## interstitially dissolved O at the 61.9° Σ17 asymmetric boundary between (1 5̄ 5) and (7̄ 1̄ 1) grain faces in bcc Mo, site at rank 38 of 60 in descending stability according to a machine-learned interatomic potential, solute atoms per area 0.71 nm⁻²
RPBE results
remark: not checked against measurements; may depend on the cell's size
segregation energy E_seg, referenced to the lowest-energy site in bulk Mo (negative means segregation is favorable): -0.70 eV